Simulation summary

tetragonal CuPS₃ in P4₂/mnm, uniaxially strained by +2.4% along [001] by DFT (PBEsol) (remark: doubtful) => total (electronic + ionic) dielectric constant 9.8
ZrV5W2 in I4/mmm by DFT (LDA) => density of states within about 0.2 eV of the Fermi energy 1.569 states/eV per atom
CsVCl6 in F-43m by DFT (PBEsol) => Poisson's ratio (Hill) 0.354, polycrystalline longitudinal sound velocity 1.839 km/s, polycrystalline transverse sound velocity 0.874 km/s, Debye temperature from elastic constants 92.75 K
triclinic MgZnSi₂Sb₃P in P1, uniaxially strained by +0.8% along [001] by DFT (PBEsol) => calculated min. direct gap 0.672 eV